First-principles data

La3 P4 Rh4 [Immm] by r2SCAN → ε1 at 633 nm 9.3, Im(ε) at 633 nm 20
Al3 B4 Ca1 O12 [R32] by r2SCAN → bulk/shear modulus ratio 2.17, longitudinal speed of sound 9.55 km s⁻¹, vt 5.10 km s⁻¹, average elastic wave velocity vm 5.70 km s⁻¹, Debye temperature 813 K, κL,min 2.5 W/mK
In5 Mg1 Sn4 [P4/mmm] by r2SCAN → number of electrons in occupied 5s states per In atom 1.4, occupied In 5s band center relative to the Fermi level -4.65 eV, number of electrons in occupied 5p states per In atom 1.9, occupied In 5p band center relative to the Fermi level -3.73 eV, number of electrons in occupied 5s states per Sn atom 1.6, occupied Sn 5s band center relative to the Fermi level -6.55 eV
Be1 Mn1 Rb1 S3 [Cmcm] by HSE06 → theoretical minimum direct band gap 1.20 eV
F1 N3 O2 S1 [Cc] by r2SCAN+rVV10 → ΔEf -0.50 eV/atom
C14H18F4I2N2S2 [P-1] by r2SCAN+rVV10 → hole mass mh at 4° off the b-axis 7.2 mₑ, mh* (7° from a*) 16 mₑ
Co2 Ni3 Pt2 [C2/m] by r2SCAN → Fermi-level density of states 0.73 per eV per atom
Cl1 Eu1 O3 Ti1 [C2/m] by r2SCAN → number of electrons in occupied 5d states per Eu atom 1.2, occupied Eu 5d band centre relative to the VBM -2.74 eV, number of electrons in occupied 4f states per Eu atom 6.2, occupied Eu 4f band centre relative to the VBM -0.91 eV, number of electrons in occupied 3d states per Ti atom 1.9, occupied Ti 3d band centre relative to the VBM -3.11 eV
C3 V7 [Pnma] by r2SCAN → Fermi-level density of states 0.60 per eV per atom
Cu6 Ni1 Pd1 [P4/mmm] by r2SCAN → ε1 at 633 nm -10, Im(ε) at 633 nm 17
Ba3 N8 Pu1 Re2 [P-3m1] by r2SCAN → average Bader charge of Ba 1.52 e, average Bader charge of Pu 2.20 e, average Bader charge of Re 2.22 e, average Bader charge of N -1.40 e
Cs1 Se3 U1 [Pm-3m] by r2SCAN+rVV10 → volume 32.4 Å3/atom
Ba6 N6 O1 Ru2 [R-3] by r2SCAN → number of interstitial electrons per formula unit 0.13
Ga1 Na6 P3 [P-1] by HSE06 → theoretical band-gap energy 1.80 eV
Ce1 Cu1 S1 Se2 Sr1 [Cmcm] by r2SCAN+rVV10 → mean Sr Bader volume 19.3 Å3, mean Ce Bader volume 19.9 Å3, mean Cu Bader volume 14.5 Å3, mean Se Bader volume 32.7 Å3, mean S Bader volume 27.0 Å3
CuAsO2 [P-1] by HSE06 → theoretical band-gap energy 2.38 eV
CsLiSeCl6 [P312] by r2SCAN+rVV10 → volume 30.6 Å3/atom
CsLa2CuSeS3 [Cmcm] by r2SCAN+rVV10 shifted to the HSE06 gap → theoretical absorption edge offset above Eg 1.29 eV, absorption threshold for vertical transitions at α = 10 μm⁻¹ 3.35 eV, absorption coefficient at 589 nm from direct transitions 0.59 per μm, ideal solar cell efficiency for a 0.5 μm thick absorber with direct absorption only 9.8 %
As1 B1 Nb2 [P6_3/mmc] by r2SCAN → magnitude of the B quadrupole coupling constant 0.059 MHz, position of the highest-frequency peak in the boron NQR spectrum 0.030 MHz, zz component of the As electric-field-gradient tensor in its principal axis system -3.95 ×10²¹ V/m², ηQ(As) 0.00, magnitude of the As quadrupole coupling constant 29.7 MHz, position of the highest-frequency peak in the arsenic NQR spectrum 14.8 MHz
Al1 Ba1 Ca1 Mg1 [F-43m] by r2SCAN → Ba 5d PDOS at EF (states/eV/Ba atom) 0.76, Ca 3d PDOS at EF (states/eV/Ca atom) 0.56, Al 3p PDOS at EF (states/eV/Al atom) 1.23
Ru1 Sc10 Zn3 [P6_3/mmc] by r2SCAN → mass per unit volume 4.20 g/cm^3
B1 Bi2 Zr6 [P-62m] by r2SCAN → plasma frequency 1.88 eV, root mean square (RMS) electron velocity on the Fermi surface 2.90 ×10⁵ m/s, product of electrical resistivity ρ and carrier mean free path λ 44.0 ×10⁻¹⁶ Ω m², lowest plasma frequency ωp 1.15 eV, maximum Drude plasma frequency 2.82 eV, electrical resistivity times electron mean free path (ρ·λ) for transport along the best axis 19.6 ×10⁻¹⁶ Ω m²
Co1 Ni3 Pd1 [P2_1/m] by r2SCAN → zz component of the Co electric-field-gradient tensor in its principal axis system 2.27 ×10²¹ V/m², ηQ(Co) 0.31, magnitude of the Co quadrupole coupling constant 23.1 MHz, position of the highest-frequency peak in the cobalt NQR spectrum 4.90 MHz, zz component of the Pd electric-field-gradient tensor in its principal axis system -2.20 ×10²¹ V/m², ηQ(Pd) 0.94
La4SiBr6 [Pbam] by r2SCAN+rVV10 → La 5d PDOS at EF (states/eV/La atom) 0.85, La 4f PDOS at EF (states/eV/La atom) 0.084, Si 3p PDOS at EF (states/eV/Si atom) 0.049, Br 4p PDOS at EF (states/eV/Br atom) 0.034
CaCuSF [P4/nmm] by r2SCAN → average Bader charge of Ca 1.61 e, average Bader charge of Cu 0.41 e, average Bader charge of S -1.18 e, average Bader charge of F -0.85 e
Ga2Se3 [I41md] by r2SCAN+rVV10 → second-order elastic constant C11 73.8 GPa, second-order elastic constant C12 14.5 GPa, second-order elastic constant C13 11.3 GPa, second-order elastic constant C33 47.1 GPa, second-order elastic constant C44 21.0 GPa, second-order elastic constant C66 6.6 GPa
KCu4(AsO4)3 [C2/c] by r2SCAN → me* 13.00 mₑ
Ag5Au2Ga2 [C2/m] by r2SCAN → number of electrons in occupied 4p states per Ga atom 2.6, occupied Ga 4p band center relative to the Fermi level -3.37 eV
Na4 S8 Sc1 Y3 [R-3m] by r2SCAN → E(VB) − E(VB−1) 0.00 eV
Nb2 Ta1 W3 [P4/mmm] by r2SCAN → second-order elastic constant C11 384 GPa, second-order elastic constant C12 178 GPa, second-order elastic constant C13 179 GPa, second-order elastic constant C33 383 GPa, second-order elastic constant C44 59.3 GPa, second-order elastic constant C66 60.9 GPa
B4 Mo3 O12 Sr1 [P1] by r2SCAN+U → me* 46.00 mₑ
SnS2 [R-3m] by r2SCAN+rVV10 → me* 0.52 mₑ